Calculated properties

r2SCAN+rVV10 run on a single Co adatom on Cu(100) under 1.5% of biaxial compression finished: energy change on exchange with a surface atom = -0.205 eV
HSE06 on r2SCAN geometries run on amorphous InGaZnO4, In atom (neighbours O at 2.14, 2.16, 2.31 and 2.43 Å; nearest metal Zn at 3.01 Å; 2.47 Å from the defect) with the most spin in its sphere at an O vacancy holding one H (charge 0; as H on metal; the missing O was bonded to 1 In, 1 Ga and 1 Zn; nearest metals Ga at 1.8 Å, Zn at 2.1 Å, In at 2.5 Å, Zn at 2.7 Å and Zn at 3.2 Å) (remark: not checked against measurements; a learned potential made the glass; it may ionize in a larger cell; this method's Ga and In couplings were 30 to 70% too small in two measured radicals; the isotropic part lacks core polarization; this form is never the stable one in HSE06) finished: isotropic ¹¹⁵In hyperfine coupling = 6299 MHz, principal ¹¹⁵In hyperfine value (smallest in size) = 6237 MHz, principal ¹¹⁵In hyperfine value (middle in size) = 6238 MHz, principal ¹¹⁵In hyperfine value (largest in size) = 6420 MHz
GGA-PBEsol run on a 6-atom Bi cluster on Mo(110), lowest form found, unreacted with the surface (remark: the same calculation in r2SCAN+rVV10 missed its lab check) finished: binding energy per atom against isolated adatoms (positive if bound) = -0.05 eV, binding energy per atom against free atoms (positive if bound) = 4.59 eV, energy to split into adsorbed clusters of 4 and 2 atoms = 0.20 eV, energy to split into adsorbed clusters of 3 and 3 atoms = 0.17 eV
HSE06 (partly with r2SCAN force constants) + T-matrix and Boltzmann transport run on alpha-Al2O3 (R-3c), S on O's site, neutral, 1e20 defects/cm³ (remark: the same calculation in r2SCAN missed its lab check) finished: mean phonon-defect scattering rate from the mass change alone (2 THz) = 0.026 ns⁻¹, mean phonon-defect scattering rate from the mass change alone (3 THz) = 0.14 ns⁻¹, mean phonon-defect scattering rate from the mass change alone (4 THz) = 0.50 ns⁻¹, mean phonon-defect scattering rate from the mass change alone (6 THz) = 3.9 ns⁻¹, mean phonon-defect scattering rate from the mass change alone (8 THz) = 14 ns⁻¹, mean phonon-defect scattering rate from the mass change alone (12 THz) = 27 ns⁻¹
RPBE run on cubic Co (No. 225), interstitial carbon diffusion, ferromagnetic state, highest-energy saddle for three-dimensional migration, C–Co coordination number 6 (remark: rough, from a coarse k-mesh) finished: relaxation volume = 7.4 Å³
r2SCAN on r2SCAN+rVV10 geometries run on α-cristobalite SiO2(101) with 4.9 Si-CH3 per nm², F atom (bonded to Si of the surface) of reacted NF3 (split into CH3F2N (with CH3 from the slab, with no bond to the surface) and F (on Si)), coverage 0.61 per nm² (remark: other products may be lower) finished: Bader charge of F (ground state) = -0.85 e, Bader charge of F (with the core hole, counting its charge) = -0.02 e, adsorbate's gain of Bader electrons with the core hole (which overstates the charge transfer) = 0.17
DD-PBE0 run on hydrogen interstitial defect in a-In-Zn-O, In/Zn = 1/3, simulation cell of 153 atoms, sample ID 7, Fermi level at the conduction band bottom, energies vs. ½H2 (remark: a learned potential made the glass; the activation energy is too high, to judge by measurements) finished: lowest formation energy plus long-range migration barrier (charge +1) = 0.26 eV
HSE run on ferroelectric orthorhombic HfO2, aluminum–nitrogen defect pair (Al_{Hf}–N_{O}), energetically preferred configuration in each charge state (remark: the supercell may bias an open shell's anisotropy; not checked against measurements) finished: lowest principal value of the elastic dipole (positive if it expands the crystal) (charge +3, Fermi level at the valence band top) = -0.2 eV, middle principal value of the elastic dipole (positive if it expands the crystal) (charge +3, Fermi level at the valence band top) = 2.9 eV, highest principal value of the elastic dipole (positive if it expands the crystal) (charge +3, Fermi level at the valence band top) = 8.0 eV
HSE06 on r2SCAN+rVV10 geometries run on slab model of the monoclinic ZrO2 (011) surface (P21/c, free-standing, 8 cation layers), NH groups replacing surface oxygen one for one, 1 per 38 Å² on each face (remark: not checked against measurements; sensitive to the arrangement of H; the k-mesh can miss a band edge) finished: ionisation energy (mean of both faces) = 6.65 eV, electron affinity (mean of both faces) = 1.70 eV, calculated band gap (counting any surface states) = 4.95 eV
r2SCAN+rVV10 run on Si(100)-(2×1), with one Cl on each dimer atom, etch step Cl2(g) → Cl (held as an anion, near the surface but with no covalent bond to it) + Cl (on a further Si and a further Si), with the surface's Si-Si parted (the first reaction of Cl2 near the Si-Si back bond of (*Si)SiCl3; once the site has reacted with 2 Cl2; Ge in place of one of the site's Si neighbours), 1.18 nm² cell (remark: this method missed its lab check on barriers; a higher saddle may lie on the way; another bond may react more easily; includes the strain of a crowded layer) finished: activation barrier (from the adsorbed state) = 0.92 eV, transition-state energy (relative to the separated reactants) = 0.73 eV, reverse barrier = 0.31 eV, overall barrier (largest rise from any state to a later one) = 0.92 eV
ωB97M-V//ωB97X-D3(BJ) run on fragmentation of an isolated TiCl2(NH2)2 molecule into TiCl2(NH2)⁻ and NH2 upon electron attachment (remark: not checked against measurements; unsure, as CCSD(T) disagrees) finished: thermochemical threshold energy at 0 K = 1.95 eV
r²SCAN run on polar orthorhombic (Pca21) ZrO2 with Sr on 3.12% of the cation sites and compensating vacancies on 1.56% of the O sites, (001) film at +2% biaxial strain, one quasi-random Zr31SrO63 cell, single domain, axis 1 the long one and 3 along the polarization as counted from fluorite (remark: not checked against measurements) finished: piezoelectric constant d33,f of a clamped film (along its normal) = -6.42 pm/V
HISS run on interstitial H near the interface of Si3N4 on the polar faces of GaN, 2.5 Å into the amorphous Si3N4 from interface 2, the N face, (000-1), of GaN against Si3N4, bonded to 1 N at charge +1, bonded to 1 Si at charge -1 (remark: one site in one model; shallow levels aren't counted; its depth differs with its charge) finished: stable charge with the Fermi level at the VBM of GaN = 1 e, stable charge with the Fermi level at the CBM of GaN = -1 e
LAK on r2SCAN geometries run on amorphous oxide with a metal composition of In:Ga:Zn = 4:1:1, Ga atom (bonded to 4 O; 3.08 Å from the defect) at interstitial H (charge -1; as a hydroxyl; nearest metals Zn at 2.5 Å, In at 2.8 Å, In at 2.8 Å, Ga at 3.0 Å and Ga at 3.1 Å) (remark: such values missed their lab check; a learned potential made the glass; it may ionize in a larger cell; metals trap two of the electrons, and in HSE06 such forms are almost never as stable as charge +1) finished: quadrupole coupling C_Q of ⁷¹Ga = -14.7 MHz
r2SCAN+rVV10 run on atomic Cl adsorbed on fluorinated bixbyite Y2O3(111), with 9.3 F per nm², surface concentration 0.52E14 cm-2 (remark: a self-trapped state could be lower; the gap nearly closes, so it's sensitive to the cell and method; one of several forms of this termination) finished: deformation energy of the surface = 0.97 eV, interaction energy of the deformed adsorbate and surface = -2.30 eV, nonlocal dispersion term of the adsorption energy = -0.12 eV, zero-point energy change on adsorption = 0.02 eV, highest harmonic wavenumber of the adsorbate = 250 cm-1
RPBE//rev-vdW-DF2 run on HCN(ads) → CH(ads) + N(ads) on the Ru(10-15) surface (remark: not checked against measurements) finished: reaction energy (each species adsorbed separately) = -0.49 eV
rev-vdW-DF2 run on CH3CNCH adsorbed on Al/Ir-terminated IrAl(110) finished: net Bader charge on the adsorbate = -0.31 e, work function change on adsorption (one adsorbate per 1.02 nm²) = -0.19 eV, highest harmonic wavenumber of the adsorbate = 3031 cm-1
rev-vdW-DF2 run on adlayer of CH3C on the Al-terminated (110) surface of Al3Ti, lateral cell area: 1.4 nm² finished: work function (5.0 per nm²) = 3.84 eV
ωB97X-D3(BJ) run on gaseous Mo(MeCp)(CO)(NO), name: carbonyl(methylcyclopentadienyl)(nitrosyl)molybdenum finished: Hirshfeld charge on the Mo atom = 0.43 e, Hirshfeld charge on the methylcyclopentadienyl ligand = -0.03 e, Hirshfeld charge on the carbonyl ligand = -0.14 e, Hirshfeld charge on the nitrosyl ligand = -0.26 e
r2SCAN-D4//ωB97X-D3(BJ) run on gaseous MgCl(NHtBu), name: (tert-butylamido)chloromagnesium (remark: not checked against measurements) finished: vertical ionization energy = 7.89 eV, adiabatic ionization energy = 7.63 eV, adiabatic electron affinity = 0.77 eV, anion vertical detachment energy = 1.46 eV
PBEsol on rescaled r2SCAN geometries run on trigonal Ta2N (No. 162), V_N–H complex, energetically preferred N site, H adjacent to 6 Ta, includes forming the vacancy, H2 gas as the hydrogen source, removed atom going to pure nitrogen (remark: not checked against measurements) finished: solution energy (without zero-point energy) = 2.88 eV, solution energy (with zero-point energy from r2SCAN) = 2.89 eV
B2GP-PLYP-D3(BJ)//ωB97X-D3(BJ) run on gaseous FeH2, name: iron dihydride (remark: not checked against measurements; spin-contaminated) finished: vertical electron affinity = 0.65 eV, adiabatic electron affinity = 0.63 eV, anion vertical detachment energy = 0.65 eV
HSE06-D3(BJ)//r2SCAN+rVV10 run on hydrogen-terminated germanium (111) with one Ge-H bond per top-layer atom, etch step (*Ge)SiHF2 + HF(g) → *GeH + SiHF3(g) (HF breaking the last Si-Ge back bond), 1.25 nm² slab model (remark: its k-points omit Γ, so the gap may be too wide) finished: calculated gap of the thin slab with its surface states (before the step) = 1.82 eV, highest occupied level of the slab (before the step, relative to vacuum) = -5.07 eV, lowest unoccupied level of the slab (before the step, relative to vacuum) = -3.26 eV, calculated gap of the thin slab with its surface states (at the transition state) = 1.83 eV, calculated gap of the thin slab with its surface states (after the step, with any gaseous product gone) = 1.82 eV, highest occupied level of the slab (after the step, with any gaseous product gone, relative to vacuum) = -4.87 eV
ωB97M-V/C-PCM//B3LYP-D4 run on aqueous cleavage of the As-O bond of As(OH)2-OAs(OH)2 (a cluster model of the native oxide of a III-V compound of As) by HF with H3O⁺, 1 M pre-complexed etchant, +3 explicit H2O, direct reaction, no adduct formed (remark: this method missed its lab check) finished: Gibbs energy barrier at 25 °C (largest rise from the reactants or any minimum reached first) = 57.6 kJ/mol, log10 of the Eyring rate per bond in s⁻¹ (25 °C, 1 mol/L of preassociated etchant) = 2.7